First-principles data

| Crystal | Space group | System | Method | Result |
|---|---|---|---|---|
| orthorhombic AsOSiV | #51 | - | DFT (r2SCAN) | density of states within about 0.2 eV of the Fermi level 0.297 states/eV per atom; spin polarisation near the Fermi level 66.05 %; largest spin moment on one atom 2.158 μB |
| tetragonal CuPt2Zr | #139 | - | hybrid DFT (HSE06) | density of states within about 0.2 eV of the Fermi level 0.317 states/eV per atom; mean Fermi velocity 6.919 10⁵ m/s |
| Hg3GeS2Se2 | Cmmm | - | hybrid DFT (HSE06) | density of states within about 0.2 eV of the Fermi level 0.166 states/eV per atom |
| tetragonal Ca2N5Zr2 | #123 | on the lattice of Ba2Zr2N5 | SG4 | density of states within about 0.2 eV of the Fermi level 0.593 states/eV per atom |